First-principles data

compound, system, theory, remark, result
anatase-phase TiO2 with 2 Ga substituted for Ti and 1 O atom removed in a cell of 12 formula units, "most stable ordering identified (C2/m), optimized at zero stress, undistorted anatase axes labeled so that a ≤ b, single-domain state at 0 K and fixed strain", r2SCAN+rVV10 with PBEsol's Born charges and ε∞, this method missed its lab check, mean static relative permittivity 31.6; εs along a 34.2; static dielectric constant along b 39.1; zero-frequency relative permittivity for E ∥ c 21.4
t-HfO2:Dy (P42/nmc) with 6.25% Dy on the cation sublattice and 1.56% charge-compensating V_O on the O sublattice, "zero stress, one Hf30Dy2O63 special quasirandom structure (SQS)", DFT (PBEsol), the same calculation in r2SCAN+rVV10 missed its lab check; linear only in small fields, mean static relative permittivity at constant strain 60.8; smallest principal component of the clamped static dielectric tensor 21.5; middle principal static relative permittivity at fixed strain 76.9; largest eigenvalue of the static dielectric tensor at fixed strain 83.9
Pca21-phase ZrO2 doped with 6.25% La and 3.12% Ti (cation-site basis) and containing 1.56% compensating O vacancies (O-site basis), "zero stress, one Zr29La2TiO63 special quasirandom structure (SQS)", r2SCAN+rVV10, -, "mean static relative permittivity at constant strain 27.5; static dielectric tensor component ε11 at fixed strain, with 1 along the long axis a 23.0; constant-strain static dielectric constant, b-axis component 28.6; static relative permittivity εr along the polar c-axis at constant strain 30.8"
tetragonal (P42/nmc) HfO2 with Mg on 6.25% of the cation sites and compensating vacancies on 3.12% of the O sites, "clamped to the polar phase's (001) plane at 0% biaxial strain, in its own lowest orientation, one quasi-random Hf30Mg2O62 cell", DFT (PBEsol), "the same calculation in r2SCAN+rVV10 missed its lab check; the tetragonal cell is distorted, and is tetragonal only on average", mean static relative permittivity at constant strain 35.2; clamped out-of-plane static dielectric constant with the c axis lying in the film plane 38.6; smallest principal component of the clamped static dielectric tensor 20.3; middle principal static relative permittivity at fixed strain 35.4; largest eigenvalue of the static dielectric tensor at fixed strain 49.8
monoclinic (P21/c) HfO2 with Sr on 3.12% of the cation sites and compensating vacancies on 1.56% of the O sites, "clamped to the polar phase's (001) plane at +2% biaxial strain, in its own lowest orientation, one quasi-random Hf31SrO63 cell", r2SCAN+rVV10, not checked against measurements, "mean static relative permittivity at constant strain 17.4; static out-of-plane κ at fixed strain, long and twofold axes in the film plane 19.6; mean electronic dielectric constant 4.51; smallest principal component of the clamped static dielectric tensor 14.7; middle principal static relative permittivity at fixed strain 17.8; largest eigenvalue of the static dielectric tensor at fixed strain 19.6"
Zn/F co-substituted anatase TiO2 with 1 Zn on the Ti sublattice and 2 F on the O sublattice per 8 f.u., "most stable ordering identified (P-42m), optimized at zero stress, undistorted anatase axes labeled so that a ≤ b, single-domain state at 0 K and fixed strain", DFT (PBEsol), the same calculation in r2SCAN+rVV10 missed its lab check, mean static relative permittivity 50.1; εs along a 62.4; static dielectric constant along b 62.4; zero-frequency relative permittivity for E ∥ c 25.5
perovskite phase of SrTiO3, "(111) film clamped to the lattice of SrMoO3, space group Cc, pseudocubic axes a ≤ b ≤ c, single domain at 0 K and fixed strain", r2SCAN+rVV10 with PBEsol's Born charges and ε∞, "this method missed its lab check; functionals disagree over twofold along one direction; functionals give different space groups; the cell is polar, so this may be a frozen ferroelectric's response; omits the quantum motion that keeps real SrTiO3 non-polar", mean static relative permittivity 167; total (electronic + ionic) out-of-plane dielectric constant 120; εs along a 102; static dielectric constant along b 189; zero-frequency relative permittivity for E ∥ c 209
P21/c monoclinic phase of HfO2 with La dopants on 6.25% of cation sites and Nb co-dopants on 6.25%, "zero stress, one Hf28La2Nb2O64 special quasirandom structure (SQS)", r2SCAN meta-GGA, -, mean static relative permittivity at constant strain 20.0; smallest principal component of the clamped static dielectric tensor 16.1; middle principal static relative permittivity at fixed strain 20.8; largest eigenvalue of the static dielectric tensor at fixed strain 23.0
(111)-oriented rock-salt MgO/BeO superlattice, "4 and 2 cation planes in turn, stress-free, space group Cm, pseudocubic axes a ≤ b ≤ c, single domain at 0 K and fixed strain", DFT-LDA, "not checked against measurements; the rock-salt cell is partly reconstructed; functionals give different space groups; r2SCAN+rVV10 misses the rise in permittivity seen in real (Be,Mg)O films", mean static relative permittivity 10.2; out-of-plane static dielectric constant 9.53; εs along a 9.63; static dielectric constant along b 9.86; zero-frequency relative permittivity for E ∥ c 11.2
anatase TiO2, "(001) film at -1% biaxial strain, space group I41/amd, the ideal anatase cell's axes a ≤ b, single domain at 0 K and fixed strain", r2SCAN+rVV10 with PBEsol's Born charges and ε∞, this method missed its lab check, mean static relative permittivity 40.7; total (electronic + ionic) out-of-plane dielectric constant 27.8; εs along a 47.2; static dielectric constant along b 47.2; zero-frequency relative permittivity for E ∥ c 27.8
perovskite SrTiO3 with 1 V_Sr + 1 V_O per 8 f.u., "stress-free monoclinic cell (Cm), most stable ordering examined, a ≤ b ≤ c in pseudocubic notation, constant-strain values for one domain at 0 K", r2SCAN+rVV10 with PBEsol's Born charges and ε∞, "this method missed its lab check; functionals disagree on whether it's polar; the cell is polar, so this may be a frozen ferroelectric's response; omits the quantum motion that keeps real SrTiO3 non-polar", mean static relative permittivity 127; εs along a 90.2; static dielectric constant along b 90.2; zero-frequency relative permittivity for E ∥ c 201
"monoclinic P21/c phase of ZrO2 with 3.12% of the O atoms removed for charge compensation and 12.5% of the cations replaced by La, layer by layer, in adjacent cation planes normal to the b axis of the ferroelectric phase", "σ = 0, Zr28La4O62 supercell", r2SCAN+rVV10, -, mean static relative permittivity at constant strain 21.7; smallest principal component of the clamped static dielectric tensor 18.9; middle principal static relative permittivity at fixed strain 22.3; largest eigenvalue of the static dielectric tensor at fixed strain 23.9
tetragonal (P42/nmc) ZrO2 with N on 3.12% of the anion sites and F on 3.12% of the anion sites, "σ = 0, Zr32O60N2F2 supercell", HSE06 hybrid DFT, the same calculation in r2SCAN+rVV10 missed its lab check, mean static relative permittivity at constant strain 57.7; smallest principal component of the clamped static dielectric tensor 19.3; middle principal static relative permittivity at fixed strain 67.8; largest eigenvalue of the static dielectric tensor at fixed strain 86.1
rutile TiO2, "(110) film strained 50% of the way to the lattice of MoO2, space group Imma, the ideal rutile cell's axes a ≤ b, single domain at 0 K and fixed strain", DFT-LDA, the same calculation in r2SCAN+rVV10 missed its lab check; undoped rutile TiO2 comes out much too soft, mean static relative permittivity 117; total (electronic + ionic) out-of-plane dielectric constant 89.5; εs along a 90.7; static dielectric constant along b 90.7; zero-frequency relative permittivity for E ∥ c 171
t-phase Hf0.5Zr0.5O2 (space group P42/nmc) with 3.12 cation% C, "zero stress, one Zr16Hf15CO64 special quasirandom structure (SQS)", DFT-LDA, the same calculation in r2SCAN+rVV10 missed its lab check, mean static relative permittivity at constant strain 38.3; smallest principal component of the clamped static dielectric tensor 22.6; middle principal static relative permittivity at fixed strain 40.6; largest eigenvalue of the static dielectric tensor at fixed strain 51.6
Pca21-phase HfO2 doped with 6.25% La and 6.25% Sc (cation-site basis) and containing 3.12% compensating O vacancies (O-site basis), "zero stress, one Hf28La2Sc2O62 special quasirandom structure (SQS)", r2SCAN+rVV10, -, "mean static relative permittivity at constant strain 21.9; static dielectric tensor component ε11 at fixed strain, with 1 along the long axis a 19.9; constant-strain static dielectric constant, b-axis component 22.1; static relative permittivity εr along the polar c-axis at constant strain 23.7"